| formula | symmetry | case | functional | remark | on-site force constant along the stiffest axis (all other atoms fixed) [eV/Å²] | on-site force constant along the intermediate principal axis (all other atoms fixed) [eV/Å²] | on-site IFC (softest axis, other atoms fixed) [eV/Å²] |
|---|---|---|---|---|---|---|---|
| 4H-SiC | - | substitutional beryllium impurity at the silicon site adjacent to an interstitial oxygen atom (Be_Si–Oᵢ), 4H polytype, charge -1, Cs symmetry, atom: the defect's Be, with 1 O and 3 C as neighbours | r2SCAN meta-GGA | - | 13.3 | 10.9 | 7.91 |
| wurtzite AlN | P63mc | B on Al's site next to a vacancy of Al, charge -3, C1 symmetry, atom: the defect's B, with 4 N as neighbours | r2SCAN meta-GGA | the structure may be metastable in r2SCAN | 24.4 | 12.5 | 9.95 |
| ZnTe | - | substitutional aluminum impurity at the zinc site adjacent to a substitutional aluminum impurity at the zinc site (Al_Zn–Al_Zn), charge 0, Cs symmetry, atom: the other of the defect's two Al, with 1 Al and 3 Te as neighbours | r2SCAN meta-GGA | - | 10.1 | 7.84 | 2.96 |
| rutile SnO₂ | P4₂/mnm | substitutional nitrogen impurity at the oxygen site adjacent to a substitutional tantalum impurity at the tin site (N_O–Ta_Sn), charge 0, Cs symmetry, atom: the defect's N, with 1 Ta and 2 Sn as neighbours | r2SCAN meta-GGA | - | 37.2 | 18.9 | 6.37 |
| monoclinic ZrO2 | P21/c | C on O's site next to Y on Zr's site, charge 0, at a 3-fold site of O, C1 symmetry, atom: the defect's C, with 1 O and 2 Zr as neighbours | r2SCAN meta-GGA | - | 27.2 | 13.8 | 5.71 |
| GaAs | - | substitutional boron impurity at the gallium site adjacent to a substitutional oxygen impurity at the arsenic site (B_Ga–O_As), charge +1, Cs symmetry, atom: the defect's O, with 1 B and 1 Ga as neighbours | r2SCAN meta-GGA | the structure may be metastable in r2SCAN | 43.0 | 6.18 | 3.79 |
| Ge | - | substitutional arsenic impurity adjacent to an interstitial fluorine atom (As_Ge–Fᵢ), at the measured lattice, charge 0, C3v symmetry, atom: the defect's F, with 4 Ge as neighbours | r2SCAN meta-GGA | the cell may be too small | 6.74 | 3.58 | 3.54 |
| tetragonal SnO | - | substitutional fluorine impurity at the oxygen site adjacent to an interstitial hydrogen atom (F_O–Hᵢ), charge +2, C1 symmetry, atom: the defect's F, with 4 Sn, 4 O and 1 H as neighbours | r2SCAN meta-GGA | - | 7.46 | 3.51 | 1.58 |